Calculated properties

* TiO2:Al,Mo (rutile, 2 Al_Ti + 1 Mo_Ti in 16 f.u.), most stable configuration found, cell and ions fully relaxed, Cm symmetry, ideal rutile axes (a ≤ b): PBEsol on r2SCAN+rVV10 geometries (remark: not checked against measurements) site-averaged aa component of the Mo Born effective charge tensor 8.36 e, mean molybdenum dynamical effective charge along the b axis 8.36 e, mean cc component of the Born effective charge tensor of Mo 7.78 e, site-averaged aa component of the O Born effective charge tensor -2.89 e, mean oxygen dynamical effective charge along the b axis -2.89 e, mean cc component of the Born effective charge tensor of O -3.46 e